Simulation summary

With PBEsol+DMFT, we obtain for Mg$_2$CoSn in #194 a calculated E$_g$ of 0.00 eV.
With PBEsol+DMFT, we obtain for PbTi2N in R-3m a calculated E$_g$ of 0.00 eV.
With r2SCAN, we obtain for WTa4C5 in R3m a calculated E$_g$ of 0.00 eV.
With r2SCAN+D4, we obtain for In$_2$Al$_2$BP$_5$ in #8 ((010) plane strained biaxially by -2.4%) a calculated E$_g$ of 0.83 eV.
With MS-PBEl, we obtain for AuAsS in #29 (+3% (001) biaxial strain, out-of-plane dimension fixed) a calculated E$_g$ of 0.65 eV.
With HSE06, we obtain for Ba$_5$P$_4$ in #64 a calculated E$_g$ of 1.60 eV.
With HSEsol, we obtain for In$_2$Al$_4$Sb$_3$As$_3$ in #156 a calculated E$_g$ of 0.27 eV.
With r2SCAN+rVV10, we obtain for WCo4Al3 in I4/mmm a calculated E$_g$ of 0.00 eV.